Calculated properties

[rev-vdW-DF2] Zn₂₂Hf (Fd-3m): shortest Hf-Zn distance = 2.993 Å, shortest Zn-Zn distance = 2.491 Å